Task: estimate the DFT (PBE) result for Zr_{Hf} in L12 HfRh3 (1 in 8).
Answer: lattice constant a 3.942 Å, mean distance from the doped site to its 12 nearest neighbours 2.797 Å and change in volume per atom 0.150 %

Q: What does DFT (PBE) give for Ta_{W} in WO3 (tungstia) in Cmcm (1 in 8)?
A: The lattice constant a is 5.507 Å, the lattice constant b is 5.524 Å, the lattice constant c is 7.601 Å, the mean distance from the doped site to its 6 nearest neighbours is 1.992 Å and the change in volume per atom is 0.530 %.

Q: What does PBE+D3(BJ) give for GeSe2 (germanium(IV) selenide) in Ibam?
A: The lattice constant a is 6.058 Å, the lattice constant b is 9.070 Å, the lattice constant c is 6.137 Å, the density is 4.542 g/cm³, the mean distance to the nearest neighbour is 2.394 Å and the mean distance from Se to its 2 nearest neighbours is 2.394 Å.
As measured, GeSe2 (layered, α-GeS2 type, P21/c) has a density of 4.39 g/cm³.

Task: estimate the r2SCAN meta-GGA result for Hf_{Sn} in Heusler LiAg2Sn (1 in 8).
Answer: lattice constant a 6.631 Å, mean distance from the doped site to its 8 nearest neighbours 2.822 Å and change in volume per atom 0.376 %

Q: What does DFT (PBE) give for an isolated sheet of Bi4S3Te3?
A: The lattice constant a is 4.230 Å, the lattice constant b is 7.261 Å and the height between the outermost atoms is 7.849 Å.

Task: estimate the DFT (PBEsol) result for P substituting for O (next to 1 Si) in HfSiO4 in Cmmm (6.25% P).
Answer: lattice constant a 6.524 Å, lattice constant b 6.499 Å, lattice constant c 3.017 Å, mean distance from the doped site to its nearest neighbour 2.049 Å and change in volume per atom 5.052 %

Q: What does DFT (PBEsol) give for OsSe2 (osmium diselenide) in Pnnm?
A: The lattice constant a is 4.843 Å, the lattice constant b is 5.956 Å, the lattice constant c is 3.800 Å, the density is 10.55 g/cm³, the mean distance to the nearest neighbour is 2.449 Å and the shortest distance between two atoms is 2.449 Å.

Q: What does DFT-LDA give for Si3CGe2 in I-4m2?
A: The lattice constant a is 3.595 Å and the lattice constant c is 15.54 Å.

Task: estimate the r2SCAN meta-GGA result for Al substituting for Ge in Ge3SiO8 in R-3 (1 in 6).
Answer: lattice constant a 6.495 Å, lattice constant c 8.179 Å, mean distance from the doped site to its 6 nearest neighbours 1.940 Å and change in volume per atom -0.248 %

Q: What does DFT (PBE) give for Mn2SbBi in P-6m2?
A: The lattice constant a is 4.201 Å and the lattice constant c is 5.715 Å.

Task: estimate the DFT (PBEsol) result for YRu3AlSi in P-6m2.
Answer: lattice constant a 5.483 Å and lattice constant c 3.721 Å

Q: What does r2SCAN meta-GGA give for Pt8Ge3Si5 in Cm?
A: The lattice constant a is 11.36 Å, the lattice constant b is 7.301 Å and the lattice constant c is 8.273 Å.